1. cubic LaIn3 [Pm-3m], neutral interstitial H, 32-atom cell, La-rich: SCAN (remark: doubtful: it includes the strain energy of another functional's geometry) formation energy 0.34 eV
2. K3Ta2NbO9 [P4/mmm], neutral F interstitial, 30-atom cell, from the pure elements: DFT (PBEsol) formation energy 0.81 eV
3. monoclinic SnSiO4 [Pc], neutral O monovacancy (site 2 of 4), 24-atom cell, from the pure elements: SevenNet-0 (machine-learned potential) formation energy 3.83 eV
4. Sr2ZrTiO6 [I4/m], neutral Sr vacancy, 40-atom cell, from the pure elements: DFT (PBE) (remark: doubtful: it includes the strain energy of another functional's geometry) formation energy 8.28 eV
5. monoclinic cadmium metastannate [C2/m], neutral Sn antisite on the Cd site, 30-atom cell, from the pure elements: DFT (PBEsol) formation energy -0.27 eV
6. rhombohedral TaCu [R-3m], neutral Cu antisite on the Ta site, 32-atom cell, Cu-rich: SevenNet-l3i5 (machine-learned potential) formation energy -0.03 eV
7. β-silicon nitride, neutral interstitial O, 28-atom cell, N-rich: DFT-LDA (remark: doubtful: it includes the strain energy of another functional's geometry) formation energy 1.19 eV
8. hexagonal molybdenum mononitride [P63/mmc], neutral N self-interstitial, 32-atom cell, N-rich: rVV10 (remark: doubtful: it includes the strain energy of another functional's geometry) formation energy 4.87 eV
9. RuO2 [P42/mnm], neutral O interstitial, 24-atom cell, O-rich: MACE-MPA-0 (machine-learned potential) formation energy 2.08 eV
10. PdPtCd4Zn2 [Pmm2], neutral Cd vacancy (site 1 of 4), 32-atom cell, from the pure elements: DFT (PBE) formation energy 0.66 eV
11. orthorhombic Mg2SnS3 [Immm], neutral Sn monovacancy, 30-atom cell, from the pure elements: DFT (PBEsol) formation energy 0.17 eV
12. orthorhombic Hf3ZrCN3 [Pmm2], neutral Zr monovacancy, 32-atom cell, from the pure elements: MACE-MPA-0 (machine-learned potential) formation energy 3.58 eV